PET-OMat-S (machine-learned potential) gives F$_6$MoV (R-3) a lowest optical phonon at the zone centre (negative if imaginary) of 100.5 cm⁻¹. PBEsol gives CoHfNbSi$_2$ (C2/m) a lowest optical phonon at the zone centre (negative if imaginary) of 106.6 cm⁻¹. PBEsol predicts that Al$_4$CoNi$_2$Pt (P4mm) has a lowest optical phonon at the zone centre (negative if imaginary) of 78.88 cm⁻¹. PBEsol predicts that LuCuCoP2 (I-4m2) has a lowest optical phonon at the zone centre (negative if imaginary) of 128.3 cm⁻¹. PET-OMat-S (machine-learned potential) gives calcium silicon nitride (CaSiN$_2$) (I-42d) a lowest optical phonon at the zone centre (negative if imaginary) of 145.9 cm⁻¹. PET-MAD-S 1.6 (machine-learned potential) predicts that C$_2$Hf$_4$InZn (P-6m2) has a lowest optical phonon at the zone centre (negative if imaginary) of 40.49 cm⁻¹. PET-OMat-S (machine-learned potential) predicts that GaRhSb (F-43m) has a lowest optical phonon at the zone centre (negative if imaginary) of 134.8 cm⁻¹. PBEsol gives BiCsGaH (P3m1) a lowest optical phonon at the zone centre (negative if imaginary) of 57.46 cm⁻¹.